With DFT-r2SCAN, we obtain for the zirconium rhodium antimonide Zr$_{5}$RhSb$_{3}$ [P6$_{3}$/mcm] an interband ε2 (0.5 eV) of 54, an interband ε2 (0.75 eV) of 39, an interband ε2 (1 eV) of 31, an interband ε2 (1.25 eV) of 28, an interband ε2 (1.5 eV) of 27 and an interband ε2 (2 eV) of 22.
With r²SCAN+U, we obtain for NaUI$_{4}$Br$_{2}$ [C2] a magnetic moment of 0.00 μB per atom.
With DFT-r2SCAN, we obtain for the lanthanum rhodium silver antimonide La$_{2}$Rh$_{4}$AgSb$_{3}$ [P-4m2] a field gradient Vzz (La) of 4.33 ×10²¹ V/m², a field gradient's asymmetry (La) of 0.47, a quadrupole coupling size (La) of 21.6 MHz, a highest NQR line (La) of 4.52 MHz, a field gradient Vzz (Ag) of 3.70 ×10²¹ V/m² and a field gradient's asymmetry (Ag) of 0.00.
Calculations on the copper gold germanide Cu$_{5}$Au$_{2}$Ge [I4/mmm] with DFT-r2SCAN yield a states at Fermi level with spin-orbit coupling of 0.29 per eV per atom.
Calculations on the Sc-Ir-Al compound ScIr$_{4}$Al$_{3}$ [P4/mmm] with DFT-r2SCAN yield a resistivity times mean free path along worst axis of 33.1 ×10⁻¹⁶ Ω m².
With r²SCAN+rVV10, we obtain for Ba2MnHfSe5 [Cmc21] an electron density of states mass of 0.79 m_e, an effective density of conduction states at 300 K of 1.8e+19 per cm³, a distance to the next conduction band of its spin of 0.22 eV, a hole mass of 3.9 m_e, a hole density of states mass of 4.6 m_e and an effective density of valence states at 300 K of 2.5e+20 per cm³.
Calculations on C$_{24}$H$_{27}$NO$_{6}$ [P1] with r²SCAN+rVV10 yield a shear modulus of 4.6 GPa, a Young's modulus of 12.3 GPa, a Poisson ratio of 0.34, a density of 1.38 g/cm³, a hydrostatic bulk modulus of 12.6 GPa and a universal anisotropy index of 1.9.
Calculations on Fr4O5At [I4] with r²SCAN+rVV10 yield an electron density of states mass of 4.6 m_e, an effective density of conduction states at 300 K of 2.5e+20 per cm³, a distance to the next conduction band of its spin of 0.00 eV, a hole mass of 14 m_e, a hole density of states mass of 12 m_e and an effective density of valence states at 300 K of 1e+21 per cm³.
With DFT-HSE06, we obtain for the lanthanum silver copper fluoride LaAgCu$_{2}$F$_{8}$ [I-4] a sizes of the largest moments within atomic spheres (Cu) of 0.81 μB.
Calculations on SrIr4Ga6 [P-6m2] with DFT-r2SCAN yield a states at the Fermi level per eV per atom of its element (Sr 4d) of 0.23, a states at the Fermi level per eV per atom of its element (Ir 5d) of 0.34, a states at the Fermi level per eV per atom of its element (Ga 4s) of 0.029 and a states at the Fermi level per eV per atom of its element (Ga 4p) of 0.23.
With r²SCAN+rVV10, we obtain for NaBi2USe6 [R3] a site moments (U) of 1.33 μB.
Calculations on the Sc-Co-Rh-Ga compound Sc$_{4}$Co$_{2}$RhGa [R-3m] with DFT-r2SCAN yield a plasma frequency of 1.30 eV, a rms Fermi velocity of 2.12 ×10⁵ m/s, a resistivity times mean free path of 66.1 ×10⁻¹⁶ Ω m², a lowest plasma frequency of 0.44 eV, a highest plasma frequency of 1.57 eV and a resistivity times mean free path along best axis of 46.0 ×10⁻¹⁶ Ω m².
With r²SCAN+U shifted to the HSE06 gap, we obtain for Ca$_{2}$Mn(BO$_{3}$)$_{2}$ [P-1] an onset of direct absorption at 1 per μm of 5.47 eV, a computed onset above band gap of 0.82 eV, an onset of direct absorption at 10 per μm of 6.62 eV, a direct absorption at 589 nm of 0.00 per μm and an efficiency of an ideal solar cell 0.5 μm thick by direct absorption of 0.0 %.
With DFT-r2SCAN, we obtain for the Ba-Pd-Cu compound BaPdCu [P-6m2] a mean Bader basin volume (Ba) of 27.0 Å³, a mean Bader basin volume (Pd) of 27.5 Å³ and a mean Bader basin volume (Cu) of 20.7 Å³.
With r²SCAN+rVV10, we obtain for the thallium lanthanum cerium telluride Tl$_{3}$La$_{2}$CeTe$_{6}$ [C2/m] a site moments (Ce) of 1.05 μB.
Calculations on Pd4GaAl3 [R-3m] with DFT-r2SCAN yield a formation energy of -0.81 eV per atom.
Calculations on the strontium yttrium nickel silicide SrYNi$_{2}$Si$_{4}$ [Amm2] with DFT-r2SCAN yield an interband ε2 (0.5 eV) of 47, an interband ε2 (0.75 eV) of 31, an interband ε2 (1 eV) of 19, an interband ε2 (1.25 eV) of 13, an interband ε2 (1.5 eV) of 11 and an interband ε2 (2 eV) of 13.
Calculations on LaZrSbO6 [P-31c] with DFT-r2SCAN yield an energy above hull of 48 meV/atom, a cohesive energy of 6.17 eV/atom, a density of 5.69 g/cm³ and a formation energy with spin-orbit coupling of -2.915 eV/atom.
With DFT-r2SCAN, we obtain for YRu$_{2}$Ge$_{2}$B [P4/mmm] a wavelength (dip in reflectance) of 500 nm and a reflectance (dip in reflectance) of 36 %.
Calculations on the Sr-Zn-Ga-Sn compound Sr$_{2}$Zn$_{4}$GaSn$_{3}$ [P-4m2] with DFT-r2SCAN yield an interband ε2 (0.5 eV) of 39, an interband ε2 (0.75 eV) of 19, an interband ε2 (1 eV) of 13, an interband ε2 (1.25 eV) of 11, an interband ε2 (1.5 eV) of 17 and an interband ε2 (2 eV) of 22.
Calculations on Ba3Bi2O7 [I4/mmm] with DFT-r2SCAN yield a wavelength (dip in reflectance) of 700 nm and a reflectance (dip in reflectance) of 2 %.
With r²SCAN shifted to the HSE06 gap, we obtain for K2LiRhH6 [P-3m1] an onset of direct absorption at 1 per μm of 4.68 eV, a computed onset above band gap of 0.22 eV, an onset of direct absorption at 10 per μm of 5.36 eV, a direct absorption at 589 nm of 0.00 per μm and an efficiency of an ideal solar cell 0.5 μm thick by direct absorption of 0.0 %.
Calculations on Sr2Ga3Sn [Fmmm] with DFT-r2SCAN yield a shear modulus of 37.4 GPa, a Young's modulus of 88.6 GPa, a Poisson ratio of 0.18, a density of 5.12 g/cm³, a hydrostatic bulk modulus of 44.5 GPa and a universal anisotropy index of 0.57.
With r²SCAN+U+rVV10, we obtain for the potassium sodium manganese chloride KNaMn$_{2}$Cl$_{6}$ [C2/c] an electron effective mass of 0.63 electron masses.